Compound & Symmetry & Method & Remark & Energy given off on taking up solid Mg [eV per Mg atom] \\
\hline
Na2Sr6Ni & Fm-3m, cubic & r²SCAN & the crystal is unstable & 0.90 \\
La8Ge5Te & I-4, tetragonal & r²SCAN & the crystal is unstable & 0.60 \\